5-atom Zn cluster on the clean buckled-dimer Ge(100)-p(2×2) surface, no chemical reaction with the support
functional: rev-vdW-DF2
remark: the same calculation in r2SCAN+rVV10 missed its lab check
relative energy of the upright or heaped isomer with respect to the flat-lying isomer: 1.03 eV

monoclinic ZrO2 [P21/c], Ga on Zr's site next to Ti on Zr's site, charge 0, spin 1/2, about C1 symmetry, nucleus: O with 1 Ga at 1.92 Å, 1 Ti at 2.02 Å and 1 Zr at 2.13 Å, 2.49 Å from the atom with the most spin
functional: r²SCAN on HSE06 geometries
remark: a lower, rearranged state exists
¹⁷O quadrupole coupling constant: 3.82 MHz
atomic spin population (Voronoi partitioning): 0.066 electrons

hydroxylated m-HfO2(-111) surface with terminal OH, bridging OH and H2O coverages of 2.3, 2.3 and 2.3 nm⁻², C atom (in C4H12NSi; bonded to 2 H, N and C; C-N 1.50 Å, C-C 1.53 Å) of the adsorbed product of the step O-H* + SiH2(NEt2)2 → O-SiH2(NEt2)* + HNEt2, at a coverage of 0.76/nm²
functional: r²SCAN ΔSCF on r²SCAN+rVV10 geometries
remark: its lab check passed, but had no case like this; the product may have lower forms
C 1s binding energy (referenced to the vacuum level of the adsorbate-free surface, calibrated to one measured line): 290.22 eV

ZrN [Fm-3m], under a constant hydrostatic pressure of 4 GPa, in tension along [111], other stresses relaxed, stress and strain counted from the hydrostatic state
functional: RPBE
remark: past the first instability in r2SCAN
true stress σ at a tensile strain of 37.5%: 86.3 GPa
true stress σ at a tensile strain of 40%: 87.6 GPa
true stress σ at a tensile strain of 42.5%: 88.1 GPa
true stress σ at a tensile strain of 45%: 87.3 GPa
true stress σ at a tensile strain of 47.5%: 85.6 GPa

reaction in which aqueous H2O2 retains its O–O bond while splitting the Hf–N bond of a Hf(OH)3-NH2 cluster mimicking an oxidized hafnium nitride surface, 3 additional explicit water molecules, 1 M etchant, pathway in which the metal first binds the incoming group
functional: ωB97M-V/SMD//B3LYP-D4
remark: this method missed its lab check; includes the metal's uptake of water; the metal may hold too few waters
E_el(reactant complex) − E_el(separated reactants): -193.8 kJ mol⁻¹
electronic energy change from the separated reactants to the first transition state (forming the Hf-O bond): -167.1 kJ mol⁻¹
electronic energy of INT1 (scissile bond intact, new group other than water bound to the metal) relative to the isolated reactants: -179.7 kJ mol⁻¹
ΔE_elec of transition state TS2 (2-fold H transfer) vs. separated reactants: -144.7 kJ mol⁻¹
relative electronic energy of intermediate 2 with the bond uncleaved and a new ligand other than water at the metal center (separated reactants = 0): -205.0 kJ mol⁻¹
ΔE(TS3) vs. separated reactants (2 H transfers): -171.9 kJ mol⁻¹

CH2C(O)CHC(O)O(ads) → CH2C(O)CHCO(ads) + O(ads) on the Rh(100) surface
functional: harmonic transition-state theory on RPBE//rev-vdW-DF2
log10 k_f(200 °C) in s⁻¹: 1.3
log10 k_f(300 °C) in s⁻¹: 3.4
log10 k_f(400 °C) in s⁻¹: 4.9
log10 of the backward rate constant in site⁻¹ s⁻¹ at 300 °C and unit coverages: 2.5

gaseous Fe(PF3)3, name: tris(trifluorophosphine)iron
functional: binary-encounter-Bethe (BEB) theory on G0W0 levels//ωB97X-D3(BJ)
remark: not checked against measurements
Maxwellian-averaged ionization rate coefficient at an electron temperature of 2 eV: 4.2e-16 m³/s
Maxwellian-averaged ionization rate coefficient at an electron temperature of 3 eV: 2.9e-15 m³/s
Maxwellian-averaged ionization rate coefficient at an electron temperature of 5 eV: 1.9e-14 m³/s
Maxwellian-averaged ionization rate coefficient at an electron temperature of 10 eV: 1.1e-13 m³/s

O vacancy with added H near the HfO2/Ge(001) interface, a-HfO2 region, 0.4 Å from interface 1 (top face of Ge(001) facing HfO2)
functional: r2SCAN
remark: one site in one model; the passivant doesn't stay bonded at the defect; includes a wider rearrangement of the stack; not checked against measurements
H binding energy (positive if bound) relative to interstitial H 1.4 Å into amorphous HfO2, Fermi level at mid-gap of Ge: 0.09 eV
E_b,H (positive if bound) w.r.t. interstitial H 1.4 Å into amorphous HfO2 at E_F = E_C(Ge): 0.09 eV